Calculated properties

TiO2 [P42/mnm], (101) surface, rutile-type structure, 17.4 Å slab, cut between atomic planes 0.97 Å apart, with O outermost on both sides, reconstructed in a cell of 5.46 × 9.19 Å, for the O atom 0.82 Å below the outermost atom; r2SCAN (remark: may depend on the slab's thickness); Bader charge -1.06 e; shortest O-Ti distance 1.764 Å
Ti5Si3 [P63/mcm], K migration by the vacancy mechanism, on Ti's site, paired with a vacancy of Ti; r2SCAN (remark: not checked against measurements; activation energies built on it missed their lab check); migration barrier (along [001]) 2.98 eV; upper bound on the migration barrier (in all three dimensions) 4.15 eV; top of the highest hop in which the guest moves (above the lowest guest-vacancy pair) 2.98 eV
gas-phase ligand-exchange reaction Pt(CH2CHCH2)2 + AlH3 → PtH(CH2CHCH2) + AlH2(CH2CHCH2); PBE0-D3(BJ)//ωB97X-D3(BJ) (remark: not checked against measurements); reaction enthalpy at 298 K 80.2 kJ/mol
the gas-phase dissociative electron attachment e⁻ + WCl5(SH) → WCl4(SH) + Cl⁻; CCSD(T)//ωB97X-D3(BJ) (remark: not checked against measurements; some of this molecule's thresholds have a large triples correction); thermochemical threshold energy at 0 K -1.72 eV
a-InGaZnO (In:Ga:Zn = 1:4:1), O atom (bonded to 1 In and 2 Ga; 3.08 Å from the defect) at an O vacancy holding one H (charge -1; as H on metal; the missing O was bonded to 3 Ga and 1 Zn; nearest metals Ga at 1.5 Å, Ga at 1.8 Å, Zn at 2.2 Å, Ga at 2.4 Å and Zn at 3.4 Å); r2SCAN (remark: such values missed their lab check; a learned potential made the glass; it may ionize in a larger cell; metals trap two of the electrons, and in HSE06 such forms are almost never as stable as charge +1); quadrupole coupling C_Q of ¹⁷O 5.26 MHz; field-gradient asymmetry η 0.26
4H-SiC [P63mc, #186], Si–Al complex (Si(C)–Al(Si)), 4H polytype, charge 0, spin 1/2, on the quasi-cubic site of C and the quasi-cubic site of Si, about C3v symmetry, nucleus: Si with 4 C at 1.90 Å, 3.2 Å from the atom with the most spin; r2SCAN on HSE06 geometries; net spin on the atom (in its Voronoi cell) 0.003 electrons
an N vacancy with added 2 F near the interface of Al2O3 on GaN(0001), 1.5 Å into the GaN from interface 1, the Ga face, (0001), of GaN against Al2O3; r2SCAN (remark: one site in one model; the defect moves or rebonds away from this site; includes a wider rearrangement of the stack; a lower state of another sort isn't counted; not checked against measurements); binding energy (positive if bound) relative to 2 free F atoms (Fermi level at the VBM of GaN) 7.11 eV
amorphous Ga2O3 (a-Ga2O3), O atom (bonded to 3 Ga at 1.87 to 1.97 Å), sample 5, generated by quenching, no defect introduced; HSE06 on r2SCAN geometries (remark: such values missed their lab check; a learned potential made the glass); quadrupole coupling C_Q of ¹⁷O 5.26 MHz
monoclinic ZrO2 [P21/c, #14], Si–C complex (Si(Zr)–C(O)), q = -1, S = 1/2, 4-fold coordinated O site with a mean Zr–O distance of 2.21 Å, approximate C1 symmetry; PBEsol on HSE06 geometries (remark: this charge is never the stable one); net spin on all the C atoms 0.66 electrons; net spin on all the O atoms 0.22 electrons; net spin on all the Si atoms 0.01 electrons; net spin on all the Zr atoms 0.11 electrons
thermally activated (plasma-free) ALD of TiN on TiN(100) exposing both N and Ti, half-cycles in the order Ti(C6H6)2, N2H4, doses: 10 Pa for 2 s then 100 Pa for 10 s, with 5 s purges; a mean-field microkinetic model on optB88-vdW//rev-vdW-DF2 (worse than guessing on published processes) (remark: this model missed its lab check; the model lacks some of a nitride's states, so a lack of growth may be false; growth from the precursor alone may be false; the model has no sink for the precursor's carbon, so any that stays limits growth; no sign that the precursor is stable); highest temperature of the ALD window (scanned from 50 to 400 °C) 400 °C
hydroxylated α-cristobalite SiO2(101) (single silanols, 4.9 OH/nm²), C atom (in C7H14HfN3; bonded to H, 2 C and Hf; one of 5 alike) of the adsorbed product of the step O-Hf(C5H5)(NMe2)2* + N2H4 → O-Hf(C5H5)(NMe2)(NHNH2)* + HNMe2 (earlier: HfCp(NMe2)3 binds at O-H and loses NMe2 as HNMe2), adsorbed at a surface density of 0.61 × 10¹⁴ per cm²; PBEsol ΔSCF on r2SCAN+rVV10 geometries (remark: not checked against measurements; the product may have lower forms); core-level C 1s binding-energy shift (relative to C bonded to H, 2 C and Hf in gaseous HfCp(NMe2)3) 0.55 eV
pristine Cu(110), surface Cu atom (bonded to 7 Cu, and to Cl of the adsorbate; 0.1 Å above the adsorbate-free surface's top heavy atom; one of 2 alike) beside the adsorbed product of the step SiH2Cl2 → SiH2Cl* + Cl*, adsorbed at a surface density of 0.93 × 10¹⁴ per cm²; r2SCAN on r2SCAN+rVV10 geometries (remark: the product may have lower forms); Bader charge of Cu (ground state) 0.21 e; Bader charge of Cu (with the core hole, counting its charge) 0.69 e
a single Al adatom on Ti(0001) under 3% of biaxial tension; r2SCAN+rVV10 (remark: not checked against measurements); hopping diffusion barrier in the easiest direction 0.031 eV
Hf-substituted In2O3 (Ia-3, 1.56% of In atoms replaced, dopant density 4.8×10²⁰ cm⁻³), periodically repeated neutral dopants, site with 6 O neighbors and point symmetry 2, r2SCAN lattice constants of the pristine host, no SOC; r2SCAN (remark: not checked against measurements; another form is close in energy, and other methods may prefer it); band velocity relative to the undoped band's (corrected for the array's band folding, at the Fermi surface) 0.99; spectral weight kept by the unfolded band (at the Fermi surface) 99 %; share of the band on Hf (at the Fermi surface) 0.3 %; share of the band on the replaced atom before doping (at the Fermi surface) 0.9 %
Pca2₁ Hf0.5Zr0.5O2 with 6.25% Tm on cation sites, compensated by vacancies on 1.56% of O sites, zero stress, one Hf15Zr15Tm2O63 SQS supercell, best unconstrained minimum-energy path found for switching 32 f.u.; r2SCAN+rVV10 (remark: not checked against measurements); switching barrier 40.5 meV per formula unit
reaction MoH2Cp2* → MoH2(cyclo[CCHCHCHCH])(Cp)* + H* on Mo(110); rev-vdW-DF2 (remark: this method puts whole depositions too far uphill; an adsorbate's ring lies on the surface, and has nearly left its metal); reaction energy (each species adsorbed separately) -0.73 eV